When VMoTa2C4 (C2/m, monoclinic) ((001)-plane biaxial strain: -1%) is calculated with DFT (PBEsol), the density of states within about 0.2 eV of the Fermi level is 0.366 states/eV per atom, the energy relative to the unstrained cell is 4.999 meV/atom and the mean in-plane stress, positive in tension is -7.369 GPa.